{"formula": "CH3CH2OH(ads) → CH2CH2OH(ads) + H(ads) on Ru(0001) at a CH2CHCH2 precoverage of 2.9 nm⁻²", "case": "1.02 nm² cell", "xc": "optB88-vdW//rev-vdW-DF2", "remark": "not checked against measurements", "reaction energy with each species adsorbed separately [eV]": -0.02}
{"formula": "bare monoclinic HfO2(-111)", "case": "reaction WF6 → WF5* + F* (dissociative adsorption), 1.31 nm² cell", "xc": "r²SCAN+rVV10", "TS distance between the W and O atoms that become bonded [Å]": 1.77, "TS distance between the F and Hf atoms that become bonded [Å]": 1.99, "TS bond length of the W–F bond that is cleaved [Å]": 2.66, "lower bound on ν_imag at the transition state [cm-1]": 76}
{"formula": "alpha-quartz O2Si", "sg": "P3_221", "case": "Hf_Si-Hf_Si associate, charge +1, spin 1/2, about C1 symmetry, nucleus: O with 1 Si at 1.62 Å and 1 Hf at 1.93 Å, 2.47 Å from the atom with the most spin", "xc": "HSE", "l = 1 component of the spin population in the atom's PAW sphere [electrons]": 0.064}
{"formula": "amorphous indium-zinc oxide (1:1 In:Zn)", "case": "O atom (neighbours Zn at 1.91 Å (which has 4 O), Zn at 2.00 Å (4 O), Zn at 2.01 Å (4 O), In at 2.13 Å (4 O); 2.89 Å from the defect) at an O vacancy (charge 0; the missing O was bonded to 1 In and 2 Zn; nearest metals Zn at 1.4 Å, Zn at 1.7 Å, In at 1.9 Å, Zn at 3.4 Å and Zn at 3.5 Å)", "xc": "LAK ΔSCF on r²SCAN geometries", "remark": "not checked against measurements; a learned potential made the glass", "XPS chemical shift ΔEb of the O 1s level relative to its mean in the defect-free film [eV]": 0.04}
{"formula": "initially bare 4H-SiC(11-20), after adsorbing 14.9 HF per nm²", "case": "removal of one surface atom as CF4(g), 1.07 nm² cell", "xc": "RPBE//r²SCAN+rVV10", "remark": "not checked against measurements; a rebuilt layer, which a real surface needn't reach; an upper bound", "energy required for removal at the least strongly held site found, any ligands being taken from the surface [eV]": 9.96}
{"formula": "wurtzite OZn", "sg": "P6_3mc", "case": "Be_Zn, neutral", "xc": "r²SCAN + T-matrix", "remark": "not checked against measurements", "frequency of the lowest phonon-scattering resonance, sharp or broad, determined from scattering phase shifts [THz]": 5.5}
{"formula": "a shorted capacitor of polar (Pca21) Hf0.5Zr0.5O2 (001) between Re(0001) electrodes", "case": "8 cation planes thick, ordered alloy, hcp Re strained to fit the film, abrupt single-domain model, polarization counted from cubic fluorite", "xc": "PBEsol with a finer k-mesh on r²SCAN+rVV10 geometries", "remark": "the same calculation in r2SCAN+rVV10 missed its lab check; the electrode is strained by up to 5.5%; includes any change in the interface's bonding", "change in electron Schottky barrier height on polarization reversal (P away from minus toward the electrode) [eV]": -0.86}
{"formula": "an O vacancy near the interface of SiO2 on relaxed Si0.25Ge0.75(001)", "case": "5.4 Å into the amorphous SiO2 from interface 1, at a site bonded to 2 Si", "xc": "r²SCAN", "remark": "one site in one model; shallow levels aren't counted", "q (E_VBM ≤ EF ≤ E_CBM, Si0.25Ge0.75) [e]": 0.00}
{"formula": "a single W adatom on Al(111) with Ru in a quarter of its top layer", "xc": "transition-state theory on PBEsol with r²SCAN+rVV10's prefactor", "remark": "not checked against measurements; a lower route may have been missed; a lower site may have been missed; the adatom is metastable, as it's lower once it enters or rearranges the surface; the adatom is partly embedded, or the surface buckles under it; probably depends on the cell's size; functionals disagree on its spin; the added element's arrangement is assumed; the prefactor is assumed, and may be tenfold off; only a scale, as the barrier is under 3 kT", "atomic exchange rate per path, adatom with surface atom, at 25 °C [s⁻¹]": 1e+12, "atomic exchange rate per path, adatom with surface atom, at 100 °C [s⁻¹]": 1.4e+12, "atomic exchange rate per path, adatom with surface atom, at 250 °C [s⁻¹]": 2.1e+12, "atomic exchange rate per path, adatom with surface atom, at 400 °C [s⁻¹]": 2.7e+12}
{"formula": "B interstitial at the coincidence-site interface between θ-CuAl2(001) (Al-terminated) and WC-type TaN(0001) (Ta-terminated)", "case": "one solute atom per 1.08 nm², matched at 3:15 surface cells, rotated by 15°, TaN strained by 0.1% and -3.7%", "xc": "GGA-PBEsol", "remark": "not checked against measurements; an idealized interface, with no sites tried inside the TaN", "E_seg at the most stable site, relative to a bulk CuAl2 interstitial site (negative = bound) [eV]": -0.69}
{"formula": "a single Mn adatom on monolayer 1T-HfSe2", "xc": "rev-vdW-DF2", "remark": "the same calculation in r2SCAN+rVV10 missed its lab check on metal adatoms; a closer site of lower spin may have been missed", "adatom adsorption energy E_ads (gas-phase atom as zero, negative if bound) [eV]": -2.428}
{"formula": "P on Si's site with added H near the SiO2/Si(001) interface, model 3", "case": "7.7 Å into the Si from interface 1", "xc": "r²SCAN", "remark": "one site in one model; not checked against measurements", "E_bind of H (isolated-atom reference, positive = stable against loss of the atom), same charge +1 with and without the atom [eV]": 0.84}
{"formula": "GaAs", "sg": "F-43m", "case": "interstitial Be at the As core of the 30° Shockley partial, Burgers vector 1/6⟨112⟩, line along ⟨110⟩, glide plane (111), core structure: glide set, with its core atoms paired along the line, one defect per 16.0 Å of line", "xc": "HSE06 on r²SCAN geometries", "remark": "the same calculation in r2SCAN missed its lab check in Si", "defect–dislocation binding energy at midgap EF, q = 0 at the core and q = +2 in the bulk, positive for attraction [eV]": 1.88, "defect–dislocation interaction energy at defect charge q = 0, with attraction counted as positive [eV]": 2.04}
{"formula": "Ba-substituted Pbca Hf0.5Zr0.5O2 (antipolar orthorhombic), Ba/(all cations) = 3.12%, compensating O vacancy site fraction = 1.56%", "case": "clamped to the polar phase's (001) plane at +2% biaxial strain, in its own lowest orientation, one quasi-random Zr16Hf15BaO63 cell", "xc": "r²SCAN+rVV10", "remark": "not checked against measurements", "ΔE relative to the polar Pca2_1 film [meV per formula unit]": -30.9}
{"formula": "rutile GeO2", "sg": "P4_2/mnm", "case": "Sc_Ge, charge 0, spin 1/2, about Cs symmetry, nucleus: Sc with 6 O at 1.96 to 2.16 Å, part of the defect, 2.16 Å from the atom with the most spin", "xc": "HSE", "remark": "not checked against measurements", "nuclear quadrupole coupling constant of ⁴⁵Sc [MHz]": -23.6, "asymmetry parameter η": 0.37}
{"formula": "am-InGaZnO4", "case": "O atom (bonded to 1 In, 2 Ga and 1 Zn; 3.58 Å from the defect) at an O vacancy (charge +2; the missing O was bonded to 2 Ga and 1 Zn; nearest metals Zn at 2.1 Å, Ga at 2.4 Å, Zn at 2.9 Å, Ga at 2.9 Å and In at 3.1 Å)", "xc": "r²SCAN", "remark": "not checked against measurements; a learned potential made the glass; without the cell's charged background, about 0.2 eV higher per unit of positive charge; with the core hole its sign may differ", "initial-state oxygen 1s core-electron binding energy minus its mean value in the film without defects [eV]": 0.42, "defect-induced initial-state shift in the O 1s binding energy of the same atom [eV]": 0.10}
{"formula": "CHCO(a) → CH(a) + CO(a) on the iridium (100) surface", "xc": "rev-vdW-DF2", "remark": "not checked against measurements", "reaction energy with each species adsorbed separately [eV]": -1.29}
{"formula": "pristine Cu(110)", "case": "ordered monolayer of the amine C4H11N (R-NH2 → RNH2*, R = butyl), 5.58 molecules per nm², 1 per cell", "xc": "rev-vdW-DF2", "number of tail bonds in the gauche conformation [per cell]": 0, "average number of molecule–surface bonds [per molecule]": 1, "adsorbate–substrate bond distance r(N–Cu) [Å]": 2.11}
{"formula": "first transition state in the aqueous cleavage of the Ge-O bond of Ge(OH)3-OSiH3 (a cluster model of SiGe's oxide) by OH⁻", "case": "no further explicit waters, etchant at 1 mol/L, associative path; at this point: Ge-O forms and H transfer", "xc": "B3LYP-D4/C-PCM", "Ge(central)–O(leaving) bond length [Å]": 1.774, "absolute value of the imaginary frequency [cm-1]": 126, "r(Ge–O, forming) [Å]": 2.715, "angle between the forming bond and the leaving-group bond [°]": 166}
{"formula": "(0001) face of β-Si3N4 bearing 6.0 NH2 and 6.0 NH per 100 Å²", "case": "reaction Ta-N-H* + Si2Cl6 → Ta-N-Si(SiCl3)Cl2* + HCl (next cycle's ligand exchange; following N-H* + TaCl5 → N-TaCl4* + HCl and then N-TaCl4* + NH3 → N-TaCl3(NH2)* + HCl and then N-TaCl3(NH2)* + NH3 → N-TaCl2(NH2)2* + HCl and then N-TaCl2(NH2)2* + NH3 → N-TaCl(NH2)3* + HCl and then N-TaCl(NH2)3* + NH3 → N-Ta(NH2)4* + HCl; the grafted Ta is bonded to one NH of the surface; SiCl3 = trichlorosilyl), 1.50 nm² cell", "xc": "r²SCAN+rVV10", "remark": "this method missed its lab check on barriers; a higher saddle may lie on the way; other bonds change too", "reverse barrier from the adsorbed products [eV]": 1.05, "overall barrier Eb (biggest climb from any state to a downstream state, up to and including desorption) [eV]": 1.15}
{"formula": "rutile O2Ti", "sg": "P4_2/mnm", "case": "Os_Ti, charge +2, spin 1, about C2h symmetry, nucleus: O with 3 Ti at 1.90 to 1.97 Å, 5.44 Å from the atom with the most spin, mean of 2 alike", "xc": "HSE", "¹⁷O isotropic hyperfine coupling constant [MHz]": -0.99, "A_dip(¹⁷O) (A∥ = A_iso + 2A_dip) [MHz]": -0.09, "¹⁷O quadrupolar coupling constant CQ [MHz]": 1.67, "asymmetry parameter η": 0.73, "spin density integrated over the atom's Voronoi cell [electrons]": 0.001}
{"formula": "amorphous Si4O5N2 with one added Ge atom", "case": "mean over cells' lowest sites", "xc": "DD-PBE0 on r²SCAN geometries", "remark": "not checked against measurements; a learned potential made the glass", "(0/2+) thermodynamic transition level above the valence band edge [eV]": 3.33}
{"formula": "amorphous gallium-zinc oxide (2:1 Ga:Zn)", "case": "Ga atom (bonded to 4 O; 2.44 Å from the defect) at interstitial H (charge -1; as a hydroxyl; nearest metals Ga at 2.4 Å, Ga at 2.4 Å, Ga at 2.6 Å, Ga at 2.9 Å and Ga at 3.0 Å)", "xc": "r²SCAN", "remark": "not checked against measurements; a learned potential made the glass; metals trap two of the electrons; includes a lasting rearrangement of the glass; without the cell's charged background, about 0.2 eV higher per unit of positive charge; with the core hole its sign may differ", "initial-state gallium 1s core-electron binding energy minus its mean value in the film without defects [eV]": 0.14, "defect-induced initial-state shift in the Ga 1s binding energy of the same atom [eV]": 0.11}
{"formula": "transition state of the gas-phase protolysis Si(CH3)3(N(CH3)2) + CH3SH → Si(CH3)2(N(CH3)2)(SCH3) + CH4", "case": "singlet path", "xc": "ωB97X-D3(BJ)", "absolute value of the imaginary frequency [cm-1]": 865, "additional inter-reactant Si–H bond distance [Å]": 1.84, "Mayer bond order (MBO) of the additional Si–H bond linking the reactants": 0.16, "q_Hirshfeld (first reactant fragment) [e]": 0.23}
{"formula": "bare GaN (10-10) substrate", "case": "Si atom (in H7NSi3; bonded to 3 H and N) of reacted trisilylamine (split into H7NSi3 (on N) and 2 × H (on Ga)), coverage 1.01 per nm²", "xc": "HSE06 ΔSCF on r²SCAN+rVV10 geometries", "remark": "not checked against measurements; other products may be lower", "ΔEB(Si 2p3/2) relative to gaseous SiH3(NSi2H6) (reference Si bound to 3 H and N) [eV]": -0.62}
{"formula": "HfZrO4", "sg": "Pc", "case": "Ga on Hf's site next to Sr on Hf's site, polar orthorhombic phase, Hf and Zr in alternate (001) planes, charge -3, atom: O with 1 Ga at 1.89 Å, 1 Zr at 2.00 Å and 1 Sr at 2.35 Å, 1.9 Å from the defect", "xc": "PBEsol ΔSCF on r²SCAN geometries", "remark": "such values missed their lab check", "oxygen 1s core-electron binding energy minus its value at the same site in the defect-free lattice [eV]": -0.75, "O 1s core-level shift with respect to the site-averaged pristine bulk value [eV]": -0.98}
{"formula": "ordered Ga0.75Al0.25P", "sg": "P-43m", "case": "Be_Ga, an ordered alloy", "xc": "DD-RSH-CAM", "nearest-neighbor Be-P distance (charge state -1) [Å]": 2.21, "beryllium displacement from the lattice site in the -1 charge state [Å]": 0.00}
{"formula": "reaction Ti(CH3CH(CH3)O)2* → Ti(CH3CH(CH3)O)(CH3C(CH3)O)* + H* on Si/Ti-terminated Ti5Si3(0001)", "xc": "optB88-vdW//rev-vdW-DF2", "remark": "this method puts whole depositions too far uphill; the program warned about an electronic state", "reaction energy with each species adsorbed separately [eV]": -1.04}
{"formula": "amorphous In-Ga oxide (In:Ga = 3:1)", "case": "In atom (neighbours O at 2.06, 2.10, 2.18 and 2.29 Å; H at 1.74 Å; nearest metal In at 3.20 Å; 1.74 Å from the defect) at an O vacancy holding one H (charge -1; as H on metal; the missing O was bonded to 4 In; nearest metals In at 1.7 Å, In at 2.3 Å, In at 2.4 Å, In at 2.7 Å and In at 3.2 Å)", "xc": "LAK on r²SCAN geometries", "remark": "such values missed their lab check, which had only other elements; a learned potential made the glass; it may ionize in a larger cell; metals trap two of the electrons, and in HSE06 such forms are almost never as stable as charge +1; the sign means little, as η is near 1", "C_Q (e²qQ/h) of ¹¹⁵In [MHz]": -413, "electric field gradient asymmetry parameter": 0.89}
{"formula": "amorphous multicomponent oxide with In, Ga and Zn cations in a mole ratio of 3:2:1", "case": "O atom (bonded to 1 In, 1 Ga and 1 Zn; 2.88 Å from the defect) at interstitial H (charge -1; as H on metal; nearest metals In at 1.8 Å, In at 2.2 Å, Zn at 2.8 Å, In at 3.2 Å and Ga at 3.4 Å)", "xc": "r²SCAN", "remark": "such values missed their lab check; a learned potential made the glass; usually not the lowest form at this charge", "¹⁷O quadrupole coupling C_Q (eQV_zz/h) [MHz]": 3.70, "electric field gradient asymmetry parameter": 0.41}
{"formula": "magnesium oxide (MgO)", "sg": "Fm-3m", "case": "Ag_Mg, charge 0, spin 1/2, about D4h symmetry, nucleus: O with 5 Mg at 2.09 to 2.13 Å and 1 Ag at 2.14 Å, 2.14 Å from the atom with the most spin, mean of 2 alike", "xc": "PBEsol on HSE06 geometries", "¹⁷O isotropic hyperfine coupling constant [MHz]": -46.9, "A_dip(¹⁷O) (A∥ = A_iso + 2A_dip) [MHz]": -25.5, "¹⁷O quadrupolar coupling constant CQ [MHz]": -3.98, "spin density integrated over the atom's Voronoi cell [electrons]": 0.158}
{"formula": "lone cobalt adatom on monolayer MoSe2", "xc": "r²SCAN+rVV10", "d_min(adatom–Se) at the saddle point of the lowest-energy hopping path [Å]": 2.41, "zTS − z_top(clean) for the lowest-barrier hop [Å]": 1.77, "Bader charge at the saddle point for the most favorable hop [e]": 0.34, "magnitude of the Hirshfeld atomic spin population N↑ − N↓ of the adatom at the easiest hop's saddle point [μ_B]": 2.38}